tetragonal indium aluminum antimonide (InAlSb₂) [P-4m2], substitutional Sn on the Sb site, 1 in 16 / PET-MAD-S 1.6 (machine-learned potential) / energy of substitution: 0.99 eV
trigonal aluminum gallium nitride (AlGaN₂) [P3m1], neutral H at an interstitial site, 36-atom cell, from the pure elements / r²SCAN (remark: doubtful: it includes the strain energy of another functional's geometry) / E_form: 3.64 eV
TiCo₃ intermetallic, slab cut parallel to the (111) plane, about 8 Å thick, with Pt for the outermost Co / GGA-PBEsol / work function: 5.40 eV
LuAu2In [Fm-3m] / GGA-PBEsol / formation enthalpy: -0.69 eV per atom
Al4SbAs3 [P-43m] / GGA-PBE / formation enthalpy: -0.38 eV per atom
ZrSeTe [P3m1], sheet, 2 layers / LDA / cleavage energy E_cl: 0.27 J m-2
trigonal ZrAsBr [P3m1] / PBE+D3(BJ) / static relative permittivity: 23.3
quaternary Heusler RuFeCoSi / LDA / density of electronic states g(E) within roughly 0.2 eV on either side of the Fermi level: 0.701 states/eV per atom / average Fermi velocity: 2.439 10⁵ m/s / spin polarisation near the Fermi level: -46.68 % / modulus of rigidity (Hill average): 103.1 GPa / polycrystalline Young's modulus (Hill): 274.2 GPa / elastic constant C11: 370.2 GPa